First-principles data

At the DFT-PBEsol level, VNbO4 in Cmmm shows a lattice constant a of 6.568 Å, a lattice constant b of 6.661 Å, a lattice constant c of 2.954 Å, a density of 5.341 g/cm³, a mean distance to the nearest neighbour of 1.971 Å and a shortest distance from Nb to its first shell of neighbours of 1.993 Å.